Within r2SCAN+U, tetragonal Ba2CuMoO6 (space group I4/mmm) is found to have a ΔE_f of -2.37 eV atom⁻¹. Within DFT-r2SCAN, cubic Mn3InC (space group Pm-3m) is found to have a ΔE_f of -0.11 eV atom⁻¹. Within r2SCAN+rVV10, orthorhombic ordered ZrTeBr0.5Cl0.5 (space group Pmn21) is found to have a ΔE_f of -1.38 eV atom⁻¹. Measurements on HfIr (phase not stated) find a formation enthalpy of -196.1 kJ/mol (crystal structure not reported). B2 HfIr was studied in DFT-PBE, where its ΔE_f equals -0.85 eV atom⁻¹. hexagonal TbThAl4 (space group P6/mmm) was studied in DFT-r2SCAN, where its ΔE_f equals -0.52 eV atom⁻¹. MgCu2-type BaRh2 was studied in DFT-PBE, where its ΔE_f equals -0.11 eV atom⁻¹. Within DFT-r2SCAN, tetragonal Zn2GeO4 (space group I-42d) is found to have a ΔE_f of -1.74 eV atom⁻¹. Within DFT-r2SCAN, monoclinic Ra2Pd2AgTl (space group Cm) is found to have a ΔE_f of -0.40 eV atom⁻¹. Within DFT-r2SCAN, hexagonal La3CuBeS6 (space group P63) is found to have a ΔE_f of -1.89 eV atom⁻¹. orthorhombic CaNiGe (space group Pnma) was studied in DFT-r2SCAN, where its ΔE_f equals -0.54 eV atom⁻¹. Within DFT-r2SCAN, tetragonal HfSi2PoO8 (space group I-4) is found to have a ΔE_f of -2.67 eV atom⁻¹. Within DFT-r2SCAN, rhombohedral LiY2Rh3 (space group R-3m) is found to have a ΔE_f of -0.61 eV atom⁻¹. NaLiCaI4 (space group P2/m) was studied in DFT-PBE, where its ΔE_f equals -1.41 eV atom⁻¹. Within HSE06+D3, tetragonal ordered Cd0.75Zn0.25S (space group I-42m) is found to have a ΔE_f of -0.79 eV atom⁻¹. Within r2SCAN+rVV10, Hf2P3S (space group P4/nmm) is found to have a ΔE_f of -1.19 eV atom⁻¹. tetragonal HfNbC2 (space group P4/mmm) was studied in DFT-r2SCAN, where its ΔE_f equals -0.86 eV atom⁻¹. Within DFT-r2SCAN, rhombohedral K2SiTeO6 (space group R3) is found to have a ΔE_f of -1.93 eV atom⁻¹. orthorhombic Tb3NbO7 (space group Cmcm) was studied in DFT-r2SCAN, where its ΔE_f equals -3.63 eV atom⁻¹. cubic Sr3Y5Pt8 (space group Pm-3m) was studied in DFT-r2SCAN, where its ΔE_f equals -1.07 eV atom⁻¹. Within DFT-r2SCAN, trigonal BiMn2O6 (space group P-31m) is found to have a ΔE_f of -1.74 eV atom⁻¹. Within DFT-r2SCAN, orthorhombic PrYThAl4 (space group Imm2) is found to have a ΔE_f of -0.46 eV atom⁻¹. rhombohedral CaY3H11 (space group R3m) was studied in DFT-r2SCAN, where its ΔE_f equals -0.70 eV atom⁻¹. Within DFT-HSE06, rhombohedral YAgO2 (space group R-3m) is found to have a ΔE_f of -2.37 eV atom⁻¹. Within DFT-r2SCAN, tetragonal ErVO4 (space group I41/a) is found to have a ΔE_f of -3.30 eV atom⁻¹.